TiTaAl2C4 (010) surface [No. 12], 7.7 Å slab
functional: DFT-LDA
work function: 5.03 eV

chalcopyrite copper gallium sulfide, C replacing S (C_S), 1 of 16 replaced
functional: MACE-MPA-0+D3(BJ) (machine-learned potential)
substitution energy: 3.51 eV